Simulation summary

## Hg1 Mg2 S4 Zn1 (I4̄2m), carriers: electrons
PBEsol, with the gap widened to HSE06's results
electronic part of the relative permittivity after widening the bandgap to that of HSE06: 4.9
ε_static (Eg widened to the HSE06 value): 9.0